First-principles data

Q: What does r²SCAN+rVV10 give for the reaction O-H* + HfCl4 → O-HfCl3* + HCl (first ligand exchange) on amorphous SiO2 with an areal OH density of 4.1 groups/nm² (surface cell area 1.45 nm²) (remark: not checked against measurements; one patch of a glass that a learned potential made; the reference surface relaxed to a lower form)?
A: The E_ads before reaction (negative = bound) is -1.25 eV, the reaction energy ΔE, separated reactants → separated products is -0.57 eV, the reaction energy excluding product desorption (separated reactants to adsorbed products) is -0.95 eV and the E_des of the gaseous product is 0.38 eV.